the aqueous cleavage of the Y-O bond of Y(OH)2(H2O)-OSi(OH)3 (a cluster model of a silicate of Y) by H2O2 (keeping its O-O bond), 3 further explicit waters, etchant at 1 mol/L, a path on which the metal first binds the new group; PBE0-D3(BJ)/SMD//B3LYP-D4 (remark: this method missed its lab check; includes the metal's uptake of water; the metal may hold too few waters; forms with a further bridge, which can be much lower, were left out); G(reactant complex) − G(separated reactants) at 25 °C -46.3 kJ/mol; free energy of the Y–O bond-forming transition state TS1 relative to the isolated reactants at 25 °C -29.8 kJ/mol; relative free energy ΔG of IM1 at 25 °C (bond still intact, new ligand other than water at the metal centre, separated reactants taken as zero) -40.7 kJ/mol; Gibbs energy ΔG at 25 °C of transition state 2 (2 hydrogen transfers) referenced to infinitely separated reactants -29.4 kJ/mol; relative free energy of the bond-intact second intermediate bearing a new non-aqua ligand on the metal (25 °C, sum of isolated reactants set to zero) -52.3 kJ/mol; free energy of the third transition state (2 hydrogen transfers) relative to the isolated reactants at 25 °C -35.1 kJ/mol
gaseous SiMe(vinyl), name: methyl(vinyl)silicon; ωB97X-D3(BJ); zero-point energy 2.130 eV
pristine TiN(100), O atom (in C5H9O2; bonded to C, and to Ti of the surface; one of 2 alike) of reacted tBuCOOH (split into C5H9O2 (on Ti) and H (on Ti)), adsorption density 0.86 nm⁻²; RPBE ΔSCF on r²SCAN+rVV10 geometries (remark: not checked against measurements; other products may be lower); core-level O 1s binding-energy shift (relative to O bonded to C in gaseous tBuCOOH, after adding the adsorbate-free surface's work function) -3.25 eV
β-Si3N4 (space group P63/m), C at an interstitial site, charge -1, spin 1/2, about Cs symmetry, nucleus: C with 1 N at 1.47 Å and 3 Si at 1.84 to 1.85 Å, part of the defect, 1.47 Å from the atom with the most spin; DFT-HSE06; A_iso(¹³C) -19.8 MHz; ¹³C anisotropic hyperfine parameter b (A∥ = a + 2b) -2.60 MHz; spin-up minus spin-down electron count in the atom's Voronoi cell 0.028 electrons; PAW-sphere s spin population of the atom -0.003 electrons; p-projected spin magnetization within the atom's PAW sphere -0.002 electrons